Simulation summary

## In<sub>3</sub>GaSbPAs<sub>2</sub> (space group No. 8)
DFT-LDA results
arithmetic mean of the Voigt and Reuss shear moduli: 28.38 GPa
aggregate Young's modulus Y (VRH): 73.45 GPa
maximum phonon frequency at Γ (simulation cell): 317.7 cm^-1
VRH Poisson's ratio: 0.294
estimated Vickers hardness (empirical correlation): 4.286 GPa
longitudinal acoustic velocity (polycrystalline average): 4.197 km s⁻¹

## HfSc3Ir2 (space group Fmm2)
SevenNet-0 (machine-learned potential) results
arithmetic mean of the Voigt and Reuss shear moduli: 6.24 GPa
aggregate Young's modulus Y (VRH): 18.38 GPa
VRH Poisson's ratio: 0.472
longitudinal acoustic velocity (polycrystalline average): 3.504 km s⁻¹
polycrystalline shear wave velocity: 0.806 km s⁻¹
Θ<sub>D</sub> (elastic): 100.8 K

## ScInAuAl (space group No. 47)
PET-MAD-S 1.6 (machine-learned potential) results
arithmetic mean of the Voigt and Reuss shear moduli: 42.45 GPa
aggregate Young's modulus Y (VRH): 109.1 GPa
VRH Poisson's ratio: 0.285
longitudinal acoustic velocity (polycrystalline average): 4.093 km s⁻¹
polycrystalline shear wave velocity: 2.246 km s⁻¹
Θ<sub>D</sub> (elastic): 279.7 K

## Ti<sub>4</sub>W<sub>5</sub> (space group No. 164)
EAM (force field) results
arithmetic mean of the Voigt and Reuss shear moduli: 100.8 GPa
aggregate Young's modulus Y (VRH): 262.6 GPa
elastic stiffness c11: 373.9 GPa
elastic stiffness c12: 156.1 GPa
elastic stiffness c13: 137.3 GPa
elastic stiffness c33: 388.5 GPa

## Cs2KOI (space group P4/mmm)
MACE-MPA-0 (machine-learned potential) results
arithmetic mean of the Voigt and Reuss shear moduli: 10.07 GPa
aggregate Young's modulus Y (VRH): 25.65 GPa
maximum phonon frequency at Γ (simulation cell): 170.1 cm^-1
VRH Poisson's ratio: 0.273
longitudinal acoustic velocity (polycrystalline average): 2.899 km s⁻¹
polycrystalline shear wave velocity: 1.619 km s⁻¹

## Ga<sub>2</sub>AlIn<sub>2</sub>N<sub>5</sub> (space group No. 160)
PET-OMat-S (machine-learned potential) results
arithmetic mean of the Voigt and Reuss shear moduli: 78.56 GPa
aggregate Young's modulus Y (VRH): 199.6 GPa
elastic stiffness c11: 262.4 GPa
elastic stiffness c12: 85.28 GPa
elastic stiffness c13: 71.38 GPa
elastic stiffness c33: 327.6 GPa

## ZrTiAgIn (space group No. 99)
MACE-MPA-0 (machine-learned potential) results
arithmetic mean of the Voigt and Reuss shear moduli: 36.89 GPa
aggregate Young's modulus Y (VRH): 97.60 GPa
elastic stiffness c11: 129.0 GPa
elastic stiffness c12: 63.07 GPa
elastic stiffness c13: 81.09 GPa
elastic stiffness c33: 118.8 GPa

## Nb<sub>8</sub>AgPd<sub>3</sub> (space group No. 12)
MACE-MPA-0 (machine-learned potential) results
arithmetic mean of the Voigt and Reuss shear moduli: 56.83 GPa
aggregate Young's modulus Y (VRH): 152.9 GPa
maximum phonon frequency at Γ (simulation cell): 193.7 cm^-1
ΔE<sub>mix</sub> vs. Fmmm Nb<sub>2</sub>Pd and Fmmm Nb<sub>2</sub>Ag: 9.581 meV/atom
VRH Poisson's ratio: 0.345
longitudinal acoustic velocity (polycrystalline average): 5.047 km s⁻¹

## LiTeO<sub>3</sub>F (space group No. 12)
SevenNet-l3i5+D3(BJ) (machine-learned potential) results
remark: doubtful: it relaxed to a cell whose proportions differ from the given one's by over 8%
arithmetic mean of the Voigt and Reuss shear moduli: 14.27 GPa
aggregate Young's modulus Y (VRH): 37.40 GPa
VRH Poisson's ratio: 0.311

## Li<sub>2</sub>GaScO<sub>4</sub> (space group No. 10)
MACE-MPA-0 (machine-learned potential) results
arithmetic mean of the Voigt and Reuss shear moduli: 71.26 GPa
aggregate Young's modulus Y (VRH): 177.7 GPa
VRH Poisson's ratio: 0.246
longitudinal acoustic velocity (polycrystalline average): 7.203 km s⁻¹
polycrystalline shear wave velocity: 4.178 km s⁻¹
Θ<sub>D</sub> (elastic): 645.3 K

## ordered Mo<sub>0.5</sub>W<sub>0.5</sub>Fe<sub>4</sub> (space group No. 65)
EAM (force field) results
arithmetic mean of the Voigt and Reuss shear moduli: 86.36 GPa
aggregate Young's modulus Y (VRH): 224.2 GPa
maximum phonon frequency at Γ (simulation cell): 304.1 cm^-1
ΔE<sub>mix</sub> vs. I4/mmm MoFe<sub>4</sub> and I4/mmm WFe<sub>4</sub>: 5.468 meV/atom
VRH Poisson's ratio: 0.298
longitudinal acoustic velocity (polycrystalline average): 5.564 km s⁻¹

## WTiV<sub>2</sub>C<sub>4</sub> (space group No. 25)
SevenNet-0 (machine-learned potential) results
arithmetic mean of the Voigt and Reuss shear moduli: 120.4 GPa
aggregate Young's modulus Y (VRH): 319.6 GPa
VRH Poisson's ratio: 0.327
longitudinal acoustic velocity (polycrystalline average): 7.631 km s⁻¹
polycrystalline shear wave velocity: 3.869 km s⁻¹
Θ<sub>D</sub> (elastic): 602.4 K

## tetragonal RbK2TeF (space group P4/mmm)
SevenNet-0 (machine-learned potential) results
arithmetic mean of the Voigt and Reuss shear moduli: 10.60 GPa
aggregate Young's modulus Y (VRH): 27.58 GPa
elastic stiffness c11: 38.90 GPa
elastic stiffness c12: 16.97 GPa
elastic stiffness c13: 13.80 GPa
elastic stiffness c33: 41.27 GPa

## Zn<sub>3</sub>HgS<sub>3</sub>Te (space group No. 25)
GGA-PBEsol results
arithmetic mean of the Voigt and Reuss shear moduli: 23.10 GPa
aggregate Young's modulus Y (VRH): 62.04 GPa
VRH Poisson's ratio: 0.343
longitudinal acoustic velocity (polycrystalline average): 4.116 km s⁻¹
polycrystalline shear wave velocity: 2.013 km s⁻¹
Θ<sub>D</sub> (elastic): 238.1 K

## Bi2AsN (space group P4/mmm)
PET-OMat-S (machine-learned potential) results
arithmetic mean of the Voigt and Reuss shear moduli: 39.05 GPa
aggregate Young's modulus Y (VRH): 102.0 GPa
elastic stiffness c11: 141.3 GPa
elastic stiffness c12: 91.76 GPa
elastic stiffness c13: 33.48 GPa
elastic stiffness c33: 191.5 GPa

## TaNiGa (space group I4mm)
MACE-MPA-0 (machine-learned potential) results
arithmetic mean of the Voigt and Reuss shear moduli: 79.07 GPa
aggregate Young's modulus Y (VRH): 208.0 GPa
elastic stiffness c11: 262.5 GPa
elastic stiffness c12: 147.8 GPa
elastic stiffness c13: 147.8 GPa
elastic stiffness c33: 276.9 GPa

## Ba2SrNP (space group P4/mmm)
PET-MAD-S 1.6+D3(BJ) (machine-learned potential) results
arithmetic mean of the Voigt and Reuss shear moduli: 31.02 GPa
aggregate Young's modulus Y (VRH): 77.18 GPa
elastic stiffness c11: 107.2 GPa
elastic stiffness c12: 17.08 GPa
elastic stiffness c13: 22.05 GPa
elastic stiffness c33: 115.8 GPa

## IrB<sub>2</sub> (space group No. 59)
PET-OMAD-S (machine-learned potential) results
arithmetic mean of the Voigt and Reuss shear moduli: 104.2 GPa
aggregate Young's modulus Y (VRH): 279.5 GPa
VRH Poisson's ratio: 0.340
longitudinal acoustic velocity (polycrystalline average): 5.832 km s⁻¹
polycrystalline shear wave velocity: 2.869 km s⁻¹
Θ<sub>D</sub> (elastic): 455.3 K

## ordered Hf<sub>0.5</sub>Ti<sub>0.5</sub>B<sub>2</sub> (space group No. 47)
SevenNet-l3i5 (machine-learned potential) results
arithmetic mean of the Voigt and Reuss shear moduli: 164.5 GPa
aggregate Young's modulus Y (VRH): 405.9 GPa
VRH Poisson's ratio: 0.233
longitudinal acoustic velocity (polycrystalline average): 7.691 km s⁻¹
polycrystalline shear wave velocity: 4.536 km s⁻¹
Θ<sub>D</sub> (elastic): 710.8 K

## Mn2CoB2 (space group Cmmm)
PET-OMat-S (machine-learned potential) results
arithmetic mean of the Voigt and Reuss shear moduli: 121.0 GPa
aggregate Young's modulus Y (VRH): 305.0 GPa
VRH Poisson's ratio: 0.260
longitudinal acoustic velocity (polycrystalline average): 7.278 km s⁻¹
polycrystalline shear wave velocity: 4.143 km s⁻¹
Θ<sub>D</sub> (elastic): 659.8 K

## SrSnF<sub>6</sub> (space group No. 148)
GGA-PBEsol results
arithmetic mean of the Voigt and Reuss shear moduli: 18.16 GPa
aggregate Young's modulus Y (VRH): 47.90 GPa
elastic stiffness c11: 69.47 GPa
elastic stiffness c12: 38.24 GPa
elastic stiffness c13: 18.70 GPa

## Hf3Pb (space group Cmcm)
SevenNet-0 (machine-learned potential) results
remark: doubtful
arithmetic mean of the Voigt and Reuss shear moduli: 17.20 GPa
aggregate Young's modulus Y (VRH): 48.96 GPa
VRH Poisson's ratio: 0.423
longitudinal acoustic velocity (polycrystalline average): 3.077 km s⁻¹
polycrystalline shear wave velocity: 1.121 km s⁻¹
Θ<sub>D</sub> (elastic): 134.2 K

## MgSe (space group No. 160)
GGA-PBEsol results
arithmetic mean of the Voigt and Reuss shear moduli: 14.80 GPa
aggregate Young's modulus Y (VRH): 40.27 GPa
ΔE relative to the ZB phase: -3.51 meV/atom
VRH Poisson's ratio: 0.360
longitudinal acoustic velocity (polycrystalline average): 4.546 km s⁻¹

## FeCo2Pd (space group P4mm)
EAM (force field) results
arithmetic mean of the Voigt and Reuss shear moduli: 51.25 GPa
aggregate Young's modulus Y (VRH): 139.9 GPa
elastic stiffness c11: 249.6 GPa
elastic stiffness c12: 114.4 GPa
elastic stiffness c13: 162.9 GPa
elastic stiffness c33: 179.9 GPa

## ordered ZnS<sub>0.8</sub>Te<sub>0.2</sub> (space group No. 44)
Stillinger-Weber (force field) results
arithmetic mean of the Voigt and Reuss shear moduli: 31.17 GPa
aggregate Young's modulus Y (VRH): 83.80 GPa
maximum phonon frequency at Γ (simulation cell): 457.2 cm^-1
VRH Poisson's ratio: 0.344
longitudinal acoustic velocity (polycrystalline average): 5.422 km s⁻¹
polycrystalline shear wave velocity: 2.644 km s⁻¹

## W<sub>3</sub>Rh<sub>2</sub>Pt (space group No. 156)
SevenNet-l3i5 (machine-learned potential) results
remark: doubtful: the cell is unstable against strain in DFT
arithmetic mean of the Voigt and Reuss shear moduli: 71.00 GPa
aggregate Young's modulus Y (VRH): 195.8 GPa
elastic stiffness c11: 365.3 GPa
elastic stiffness c12: 214.9 GPa
elastic stiffness c13: 191.7 GPa
elastic stiffness c33: 516.5 GPa

## TiNbSi<sub>2</sub>As<sub>2</sub> (space group No. 99)
SevenNet-0 (machine-learned potential) results
arithmetic mean of the Voigt and Reuss shear moduli: 41.92 GPa
aggregate Young's modulus Y (VRH): 113.9 GPa
elastic stiffness c11: 198.0 GPa
elastic stiffness c12: 130.9 GPa
elastic stiffness c13: 86.19 GPa
elastic stiffness c33: 211.0 GPa

## TaTiRu<sub>3</sub>Co<sub>3</sub> (space group No. 99)
SevenNet-0 (machine-learned potential) results
arithmetic mean of the Voigt and Reuss shear moduli: 44.80 GPa
aggregate Young's modulus Y (VRH): 125.8 GPa
elastic stiffness c11: 248.5 GPa
elastic stiffness c12: 191.2 GPa
elastic stiffness c13: 201.7 GPa
elastic stiffness c33: 285.5 GPa

## ordered Sc<sub>0.875</sub>Ga<sub>0.125</sub>N (space group No. 139)
SevenNet-l3i5+D3(BJ) (machine-learned potential) results
arithmetic mean of the Voigt and Reuss shear moduli: 138.7 GPa
aggregate Young's modulus Y (VRH): 341.2 GPa
elastic stiffness c11: 391.7 GPa
elastic stiffness c12: 115.9 GPa
elastic stiffness c13: 123.2 GPa
elastic stiffness c33: 386.7 GPa

## Rb3KTe2 (space group P-4m2)
PET-MAD-S 1.6 (machine-learned potential) results
arithmetic mean of the Voigt and Reuss shear moduli: 6.00 GPa
aggregate Young's modulus Y (VRH): 15.53 GPa
elastic stiffness c11: 20.64 GPa
elastic stiffness c12: 9.21 GPa
elastic stiffness c13: 7.79 GPa
elastic stiffness c33: 22.00 GPa

## SrCaAuBi (space group No. 216)
N12 results
arithmetic mean of the Voigt and Reuss shear moduli: 22.58 GPa
aggregate Young's modulus Y (VRH): 57.00 GPa
elastic stiffness c11: 79.57 GPa
elastic stiffness c12: 20.10 GPa
elastic stiffness c44: 18.76 GPa
VRH Poisson's ratio: 0.262

## AlPO4 (space group Cmcm)
r²SCAN results
arithmetic mean of the Voigt and Reuss shear moduli: 105.7 GPa
aggregate Young's modulus Y (VRH): 252.5 GPa
VRH Poisson's ratio: 0.194
longitudinal acoustic velocity (polycrystalline average): 8.909 km s⁻¹
polycrystalline shear wave velocity: 5.487 km s⁻¹
experiment: AlPO4 (α-quartz type, P3121): shear modulus 33.02 GPa (298 K, Hill average from single-crystal constants, ultrasonic pulse), Poisson's ratio 0.09 (298 K, Hill average from single-crystal constants, ultrasonic pulse), longitudinal speed of sound 5.29 km/s (298 K, Hill average from single-crystal constants, ultrasonic pulse), transverse speed of sound 3.55 km/s (298 K, Hill average from single-crystal constants, ultrasonic pulse)